[DFT-PBE] ordered Sn0.5Si0.5O2 (#30), +2.25% shear, axes [001] and [010]: computed smallest valence-to-conduction band gap at the same k-point = 2.194 eV
[SevenNet-0 (machine-learned potential)] InGaO2 (P3m1): ΔHf = -1.40 eV per atom
[DFT (LDA)] W2ReO9 (#164), uniaxial strain ε = -3% along [11-20]: mean transverse normal strain = 1.075 %
[HSEsol] Sn3As4 (P63/m): computed band gap Eg = 0.00 eV
[PBE+U] V2In3MnO9 (Ama2): max. atomic spin moment ms = 4.540 μ_B
[DFT-PBE] Ni3Ir3GeSi2 (#174), ε_biax = -2.25% in the (0001) plane: N(E) within ~0.2 eV of EF = 0.550 states/eV per atom, E(ε) − E(0) = 10.67 meV atom⁻¹, direction-averaged in-plane stress σip (positive for tension) = -6.093 GPa
[DFT (LDA)] MoZrSi4 (#3), uniaxial strain ε = +0.8% along [001]: V/N = 14.5 Å^3/atom
[DFT-PBEsol] RbLiMgF4 (P4/mmm): ΔHf = -3.01 eV per atom
[SevenNet-0 (machine-learned potential)] Al3NiAg (#156): V/N = 15.8 Å^3/atom
[DFT-PBEsol] MoWGe2Si2 (#8), ε_biax = -1% in the (001) plane: length of lattice vector a = 7.926 angstrom, lattice parameter b = 4.555 angstrom, unit-cell parameter c = 9.235 angstrom, D_calc = 9.586 g/cm^3, average nearest-neighbour interatomic distance = 2.601 angstrom, smallest first-neighbour distance of tungsten = 2.590 angstrom
[PET-MAD-S 1.6+D3(BJ) (machine-learned potential)] ordered InSe0.75S0.25 (#156): ΔHf = -0.69 eV per atom
[DFT-PBE] CdTe (P63/mmc): average Fermi velocity = 4.484 10⁵ m/s, energy relative to zinc blende = 203.2 meV atom⁻¹
[MACE-MPA-0 (machine-learned potential)] Al2YScO6 (#123): G_VRH = 116.1 GPa, Hill-averaged Young's modulus = 292.5 GPa, C11 = 367.2 GPa, C12 = 120.5 GPa, C13 = 116.5 GPa, C33 = 382.2 GPa
[DFT-PBEsol] Pb2KCsI6 (#123): harmonic average of the effective mass of holes over crystal directions = 0.116 m_0
[HSE06@PBE] GeBi2Te4, two-dimensional crystal: computed band gap Eg = 0.86 eV
[PBE0@PBE] Al3P2As (#156), uniaxial strain ε = +1.5% along [1-100]: computed band gap Eg = 2.79 eV